Simulation summary

| Compound | Case | Functional | Remark | Result |
|---|---|---|---|---|
| pair of neutral S and Co atoms in vacuum | CM-frame energies, classical scattering off the repulsive wall of the lowest electronic state found | scalar-relativistic MP2 | not checked against measurements; less sure, as one determinant describes the pair poorly; far from CCSD(T), as second order isn't enough | momentum-transport cross section for collisions at 3000 eV 0.427 Å² |
| pair of neutral Kr and Te atoms in vacuum | CM-frame energies, classical scattering off the repulsive wall of the lowest electronic state found | scalar-relativistic PBE0 | not checked against measurements | momentum-transport cross section for collisions at 100 eV 5.45 Å²; momentum-transport cross section for collisions at 300 eV 3.34 Å²; momentum-transport cross section for collisions at 1000 eV 1.83 Å²; momentum-transport cross section for collisions at 3000 eV 0.953 Å² |
| pair of neutral Ar and Sr atoms in vacuum | CM-frame energies, classical scattering off the repulsive wall of the lowest electronic state found | scalar-relativistic MP2 | not checked against measurements; less sure, as one determinant describes the pair poorly | momentum-transport cross section for collisions at 100 eV 4.54 Å²; momentum-transport cross section for collisions at 300 eV 2.57 Å²; momentum-transport cross section for collisions at 1000 eV 1.21 Å² |
| an isolated pair of neutral Co and Ba atoms | lowest electronic state found, classical scattering by the repulsive part of the potential, by centre-of-mass energy | scalar-relativistic PBE0 | not checked against measurements | momentum-transport cross section for collisions at 100 eV 4.12 Å²; momentum-transport cross section for collisions at 300 eV 2.70 Å²; momentum-transport cross section for collisions at 1000 eV 1.54 Å²; momentum-transport cross section for collisions at 3000 eV 0.816 Å² |
| pair of neutral He and Ir atoms in vacuum | CM-frame energies, classical scattering off the repulsive wall of the lowest electronic state found | scalar-relativistic ωB97M-V | not checked against measurements | momentum-transport cross section for collisions at 100 eV 1.67 Å²; momentum-transport cross section for collisions at 300 eV 0.907 Å²; momentum-transport cross section for collisions at 1000 eV 0.398 Å²; momentum-transport cross section for collisions at 3000 eV 0.160 Å² |
| an isolated pair of neutral Cl and Fe atoms | lowest electronic state found, classical scattering by the repulsive part of the potential, by centre-of-mass energy | scalar-relativistic CCSD(T) | not checked against measurements; less sure, as one determinant describes the pair poorly | momentum-transport cross section for collisions at 100 eV 3.00 Å²; momentum-transport cross section for collisions at 300 eV 1.79 Å²; momentum-transport cross section for collisions at 1000 eV 0.928 Å²; momentum-transport cross section for collisions at 3000 eV 0.435 Å² |
| an isolated pair of neutral Si and Zr atoms | lowest electronic state found, classical scattering by the repulsive part of the potential, by centre-of-mass energy | scalar-relativistic CCSD(T) | not checked against measurements | momentum-transport cross section for collisions at 100 eV 3.88 Å²; momentum-transport cross section for collisions at 300 eV 2.27 Å²; momentum-transport cross section for collisions at 1000 eV 1.08 Å²; momentum-transport cross section for collisions at 3000 eV 0.512 Å² |
| pair of neutral Co and Ru atoms in vacuum | CM-frame energies, classical scattering off the repulsive wall of the lowest electronic state found | scalar-relativistic PBE0 | not checked against measurements | momentum-transport cross section for collisions at 100 eV 3.64 Å²; momentum-transport cross section for collisions at 300 eV 2.37 Å²; momentum-transport cross section for collisions at 1000 eV 1.37 Å²; momentum-transport cross section for collisions at 3000 eV 0.740 Å² |
| pair of neutral Te and Bi atoms in vacuum | CM-frame energies, classical scattering off the repulsive wall of the lowest electronic state found | scalar-relativistic Hartree-Fock | not checked against measurements | momentum-transport cross section for collisions at 100 eV 6.34 Å²; momentum-transport cross section for collisions at 300 eV 4.12 Å²; momentum-transport cross section for collisions at 1000 eV 2.40 Å²; momentum-transport cross section for collisions at 3000 eV 1.33 Å² |
| pair of neutral Ge and Zr atoms in vacuum | CM-frame energies, classical scattering off the repulsive wall of the lowest electronic state found | scalar-relativistic ωB97M-V | not checked against measurements | momentum-transport cross section for collisions at 100 eV 4.40 Å²; momentum-transport cross section for collisions at 300 eV 2.69 Å²; momentum-transport cross section for collisions at 1000 eV 1.45 Å²; momentum-transport cross section for collisions at 3000 eV 0.775 Å² |
| pair of neutral B and Na atoms in vacuum | CM-frame energies, classical scattering off the repulsive wall of the lowest electronic state found | scalar-relativistic CCSD(T) | not checked against measurements | momentum-transport cross section for collisions at 100 eV 1.43 Å²; momentum-transport cross section for collisions at 300 eV 0.722 Å²; momentum-transport cross section for collisions at 1000 eV 0.273 Å²; momentum-transport cross section for collisions at 3000 eV 0.0877 Å² |
| an isolated pair of neutral H and Y atoms | lowest electronic state found, classical scattering by the repulsive part of the potential, by centre-of-mass energy | scalar-relativistic PBE0 | not checked against measurements | momentum-transport cross section for collisions at 100 eV 1.11 Å²; momentum-transport cross section for collisions at 300 eV 0.492 Å²; momentum-transport cross section for collisions at 1000 eV 0.161 Å²; momentum-transport cross section for collisions at 3000 eV 0.0506 Å² |
| pair of neutral Ru and Ag atoms in vacuum | CM-frame energies, classical scattering off the repulsive wall of the lowest electronic state found | scalar-relativistic CCSD(T) | not checked against measurements | momentum-transport cross section for collisions at 100 eV 4.89 Å²; momentum-transport cross section for collisions at 300 eV 3.14 Å²; momentum-transport cross section for collisions at 1000 eV 1.82 Å² |
| pair of neutral P and W atoms in vacuum | CM-frame energies, classical scattering off the repulsive wall of the lowest electronic state found | scalar-relativistic CCSD(T) | not checked against measurements; less sure, as one determinant describes the pair poorly | momentum-transport cross section for collisions at 100 eV 4.00 Å²; momentum-transport cross section for collisions at 300 eV 2.47 Å²; momentum-transport cross section for collisions at 1000 eV 1.29 Å² |
| pair of neutral Te and Xe atoms in vacuum | CM-frame energies, classical scattering off the repulsive wall of the lowest electronic state found | scalar-relativistic ωB97M-V | not checked against measurements | momentum-transport cross section for collisions at 100 eV 6.35 Å²; momentum-transport cross section for collisions at 300 eV 3.94 Å²; momentum-transport cross section for collisions at 1000 eV 2.18 Å²; momentum-transport cross section for collisions at 3000 eV 1.15 Å² |
| pair of neutral O and Rh atoms in vacuum | CM-frame energies, classical scattering off the repulsive wall of the lowest electronic state found | scalar-relativistic PBE0 | not checked against measurements | momentum-transport cross section for collisions at 100 eV 2.51 Å²; momentum-transport cross section for collisions at 300 eV 1.56 Å²; momentum-transport cross section for collisions at 1000 eV 0.816 Å²; momentum-transport cross section for collisions at 3000 eV 0.373 Å² |
| an isolated pair of neutral Y and Au atoms | lowest electronic state found, classical scattering by the repulsive part of the potential, by centre-of-mass energy | scalar-relativistic CCSD(T) | not checked against measurements | momentum-transport cross section for collisions at 100 eV 5.18 Å² |
| an isolated pair of neutral Cl and Ti atoms | lowest electronic state found, classical scattering by the repulsive part of the potential, by centre-of-mass energy | scalar-relativistic MP2 | not checked against measurements; less sure, as one determinant describes the pair poorly | momentum-transport cross section for collisions at 100 eV 3.26 Å²; momentum-transport cross section for collisions at 300 eV 1.93 Å²; momentum-transport cross section for collisions at 1000 eV 0.915 Å²; momentum-transport cross section for collisions at 3000 eV 0.406 Å² |
| pair of neutral S and Mo atoms in vacuum | CM-frame energies, classical scattering off the repulsive wall of the lowest electronic state found | scalar-relativistic ωB97M-V | not checked against measurements | momentum-transport cross section for collisions at 100 eV 3.82 Å²; momentum-transport cross section for collisions at 300 eV 2.36 Å²; momentum-transport cross section for collisions at 1000 eV 1.18 Å²; momentum-transport cross section for collisions at 3000 eV 0.568 Å² |
| pair of neutral Fe and Cs atoms in vacuum | CM-frame energies, classical scattering off the repulsive wall of the lowest electronic state found | scalar-relativistic PBE0 | not checked against measurements | momentum-transport cross section for collisions at 100 eV 4.37 Å²; momentum-transport cross section for collisions at 300 eV 2.77 Å²; momentum-transport cross section for collisions at 1000 eV 1.52 Å²; momentum-transport cross section for collisions at 3000 eV 0.802 Å² |
| pair of neutral Fe and Bi atoms in vacuum | CM-frame energies, classical scattering off the repulsive wall of the lowest electronic state found | scalar-relativistic ωB97M-V | not checked against measurements | momentum-transport cross section for collisions at 100 eV 4.87 Å²; momentum-transport cross section for collisions at 300 eV 3.07 Å²; momentum-transport cross section for collisions at 1000 eV 1.69 Å²; momentum-transport cross section for collisions at 3000 eV 0.927 Å² |
| pair of neutral Mn and Rb atoms in vacuum | CM-frame energies, classical scattering off the repulsive wall of the lowest electronic state found | scalar-relativistic PBE0 | not checked against measurements | momentum-transport cross section for collisions at 100 eV 3.92 Å²; momentum-transport cross section for collisions at 300 eV 2.41 Å²; momentum-transport cross section for collisions at 1000 eV 1.30 Å²; momentum-transport cross section for collisions at 3000 eV 0.650 Å² |
| pair of neutral Mg and Lu atoms in vacuum | CM-frame energies, classical scattering off the repulsive wall of the lowest electronic state found | scalar-relativistic CCSD(T) | not checked against measurements | momentum-transport cross section for collisions at 100 eV 3.84 Å²; momentum-transport cross section for collisions at 300 eV 2.19 Å²; momentum-transport cross section for collisions at 1000 eV 1.11 Å²; momentum-transport cross section for collisions at 3000 eV 0.560 Å² |
| an isolated pair of neutral K and Ru atoms | lowest electronic state found, classical scattering by the repulsive part of the potential, by centre-of-mass energy | scalar-relativistic MP2 | not checked against measurements; less sure, as one determinant describes the pair poorly | momentum-transport cross section for collisions at 100 eV 3.84 Å²; momentum-transport cross section for collisions at 300 eV 2.40 Å²; momentum-transport cross section for collisions at 1000 eV 1.30 Å²; momentum-transport cross section for collisions at 3000 eV 0.639 Å² |
| pair of neutral Si and Co atoms in vacuum | CM-frame energies, classical scattering off the repulsive wall of the lowest electronic state found | scalar-relativistic Hartree-Fock | not checked against measurements | momentum-transport cross section for collisions at 100 eV 2.92 Å²; momentum-transport cross section for collisions at 300 eV 1.74 Å²; momentum-transport cross section for collisions at 1000 eV 0.852 Å²; momentum-transport cross section for collisions at 3000 eV 0.392 Å² |
| pair of neutral N and P atoms in vacuum | CM-frame energies, classical scattering off the repulsive wall of the lowest electronic state found | scalar-relativistic MP2 | not checked against measurements | momentum-transport cross section for collisions at 100 eV 2.01 Å²; momentum-transport cross section for collisions at 300 eV 1.04 Å²; momentum-transport cross section for collisions at 1000 eV 0.429 Å²; momentum-transport cross section for collisions at 3000 eV 0.165 Å² |
| pair of neutral N and Pb atoms in vacuum | CM-frame energies, classical scattering off the repulsive wall of the lowest electronic state found | scalar-relativistic LDA | not checked against measurements | momentum-transport cross section for collisions at 100 eV 3.14 Å²; momentum-transport cross section for collisions at 300 eV 1.89 Å²; momentum-transport cross section for collisions at 1000 eV 0.956 Å²; momentum-transport cross section for collisions at 3000 eV 0.453 Å² |
| an isolated pair of neutral O and Cd atoms | lowest electronic state found, classical scattering by the repulsive part of the potential, by centre-of-mass energy | scalar-relativistic MP2 | not checked against measurements | momentum-transport cross section for collisions at 100 eV 2.86 Å²; momentum-transport cross section for collisions at 300 eV 1.69 Å²; momentum-transport cross section for collisions at 1000 eV 0.857 Å²; momentum-transport cross section for collisions at 3000 eV 0.392 Å² |
| pair of neutral Co and Cu atoms in vacuum | CM-frame energies, classical scattering off the repulsive wall of the lowest electronic state found | scalar-relativistic LDA | not checked against measurements | momentum-transport cross section for collisions at 100 eV 3.25 Å²; momentum-transport cross section for collisions at 300 eV 2.05 Å²; momentum-transport cross section for collisions at 1000 eV 1.08 Å²; momentum-transport cross section for collisions at 3000 eV 0.572 Å² |
| pair of neutral Rb and Tl atoms in vacuum | CM-frame energies, classical scattering off the repulsive wall of the lowest electronic state found | scalar-relativistic r2SCAN | not checked against measurements | momentum-transport cross section for collisions at 100 eV 5.58 Å²; momentum-transport cross section for collisions at 300 eV 3.51 Å²; momentum-transport cross section for collisions at 1000 eV 2.00 Å²; momentum-transport cross section for collisions at 3000 eV 1.09 Å² |
| an isolated pair of neutral Ne and Na atoms | lowest electronic state found, classical scattering by the repulsive part of the potential, by centre-of-mass energy | scalar-relativistic MP2 | not checked against measurements | momentum-transport cross section for collisions at 100 eV 2.27 Å²; momentum-transport cross section for collisions at 300 eV 1.06 Å²; momentum-transport cross section for collisions at 1000 eV 0.438 Å²; momentum-transport cross section for collisions at 3000 eV 0.172 Å² |
| pair of neutral Al and Se atoms in vacuum | CM-frame energies, classical scattering off the repulsive wall of the lowest electronic state found | scalar-relativistic Hartree-Fock | not checked against measurements; the basis may hold a barely bound electron too tightly | momentum-transport cross section for collisions at 1000 eV 0.955 Å²; momentum-transport cross section for collisions at 3000 eV 0.437 Å² |